According to HSE06 on r2SCAN geometries, a Zn atom (neighbours O at 1.92, 1.97 and 2.00 Å; H at 1.65 Å; nearest metal Zn at 2.78 Å; 1.65 Å from the defect) at an O vacancy holding two H (charge 0; as two H on metals; the missing O was bonded to 1 Ga and 2 Zn; nearest metals Ga at 1.8 Å, Zn at 2.0 Å, Zn at 2.8 Å, In at 2.9 Å and Ga at 3.7 Å) in amorphous InGaZnO4 of low density (4.75 g/cm³) (remark: such values missed their lab check; a learned potential made the glass) has a ⁶⁷Zn quadrupole coupling constant (C_Q) of 21.1 MHz and an asymmetry parameter of the nuclear quadrupole interaction of 0.66. At the transition-state theory on rev-vdW-DF2//r2SCAN+rVV10 level, bis(cyclopentadienyl)dimethylhafnium adsorbed on methylated amorphous SiO2 with 2.8 Si-CH3/nm² and 1.4 OH/nm² (model of SiOCH) (1.45 nm² surface unit cell) (remark: not checked against measurements; one patch of a glass that a learned potential made; the slab may have a lower form) shows an Arrhenius parameter E_a of molecular desorption at 250 °C of 0.55 eV, a log10 k_des (k_des in s⁻¹) for desorption of the intact molecule at 150 °C of 11.3 and a log10 k_des (k_des in s⁻¹) for desorption of the intact molecule at 250 °C of 12.6.